Q: What does HSE06 give for V_O defect in the interface region of a-Al2O3 on a-InGa3Zn2O8 (mixed Ga/Zn coordination (2 Ga, 2 Zn), 5.0 Å inside a-InGa3Zn2O8 from interface 2) (remark: one site in one model; a metastable level; the glass itself may hold the carrier; this method missed its lab check)?
A: The +1/0 CTL referenced to the VBM of amorphous InGa3Zn2O8 is 2.45 eV, the trap depth below the conduction band of amorphous InGa3Zn2O8, +1/0 transition is 0.42 eV, the +1/0 CTL referenced to the VBM of amorphous Al2O3 is 2.04 eV and the trap depth below the conduction band of amorphous Al2O3, +1/0 transition is 3.40 eV.